DFT results

Q: What does MACE-MPA-0 (machine-learned potential) give for a neutral Se antisite on the S site (site 2 of 2) in ordered PbS0.8Se0.2 in C2/m (30-atom cell, from the pure elements)?
A: The formation energy is -0.06 eV.

Q: What does PW91 give for a (100)-oriented surface of Sc5AlN6 in C2/m (13.4 Å film)?
A: The electron affinity is 3.26 eV.

Q: What does SCAN give for AlGaNP in Pmn2_1 (remark: doubtful: it includes the strain energy of another functional's geometry)?
A: The energy of mixing from Ga2NP and Al2NP in the Pmn21 structure is 69.15 meV/atom.

Task: estimate the GW (G0W0 from PBE) result for SrCaOsH6 in F-43m.
Answer: calculated band gap 4.06 eV

Q: What does MACE-MPA-0 (machine-learned potential) give for a (11-20)-oriented surface of Si2CGe in R3m (3.5 Å film)?
A: The surface energy is 0.84 J/m2.

Q: What does HSE give for a (11-20)-oriented surface of Al3BAs4 in R3m (9.6 Å film)?
A: The calculated smallest direct gap is 1.349 eV.

Task: estimate the GGA-PBEsol result for KLiNb2O6 in R3.
Answer: density 4.405 g/cm³, mean distance to the nearest neighbour 1.979 Å, lattice constant a 5.539 Å and mean distance from Nb to its 6 nearest neighbours 2.001 Å

Task: estimate the AM05 result for a neutral Al antisite on the Li site in LiAl (lithium aluminide) in I4_1/amd (under -0.75% of biaxial strain in the (001) plane, 32-atom cell).
Answer: density of states within about 0.4 eV of the Fermi level 0.226 states/eV per atom